DFT results

trigonal AsBrZn₂ in #156 / PBEsol / ΔE$_{f}$ -0.34 eV atom⁻¹
GeSiC2 in R3m / BLYP / ΔE$_{f}$ 0.08 eV atom⁻¹